r²SCAN+SOC run on Zn2In3 [P-3m1] finished: volume = 22.9 Å³ per atom
PET-OMAD-S (machine-learned potential) run on rhombohedral GeSi3 [R-3], -0.5% uniaxial strain along [0001] finished: energy relative to the unstrained cell = 0.171 meV/atom, uniaxial stress, positive in tension = -0.583 GPa
revTPSS run on Mg3ZnAl3Ge2 [P-62m] finished: density of states within about 0.2 eV of the Fermi level = 0.264 states/eV per atom
MACE-MPA-0 (machine-learned potential) run on tetragonal CoNi5 [P4/mmm] finished: bulk modulus = 218 GPa
r²SCAN run on orthorhombic Cs3RbCl4 [Cmmm] finished: calculated band gap = 5.42 eV
HSE12s run on rhombohedral MgSc2Se [R-3m] finished: calculated band gap = 0.00 eV
r²SCAN-L run on tetragonal KLi2F3 [I4/mmm] finished: hole mass (harmonic mean over directions) = 2.192 m_e
optB86b-vdW run on monoclinic Pd5PtAg2 [P2/m] finished: density of states within about 0.2 eV of the Fermi level = 1.466 states/eV per atom
SevenNet-0 (machine-learned potential) run on hexagonal BaRh3Sn2 [P6/mmm] finished: lowest optical phonon at the zone centre (negative if imaginary) = 32.73 cm⁻¹
GGA-PBEsol run on rhombohedral FeNiO3 [R-3] finished: calculated band gap = 0.00 eV
GGA-PBEsol run on triclinic CsNbOBrCl3 [P1] (remark: doubtful) finished: mean electron effective mass = 2.44 electron masses
B3LYP+SOC run on monoclinic LuTaS4 [C2/c] finished: volume = 22.1 Å³ per atom
GGA-PBEsol run on BaSrScAsO6 [F-43m] finished: static dielectric constant = 26.4
r²SCAN run on cubic RuCuGa2 [Fm-3m] finished: volume = 13.4 Å³ per atom
N12-SX run on tetragonal MgPt2In [P4/mmm] finished: density of states within about 0.2 eV of the Fermi level = 0.203 states/eV per atom
GGA-PBEsol run on hexagonal FrMgI3 [P63/mmc] finished: mean electron effective mass = 0.44 electron masses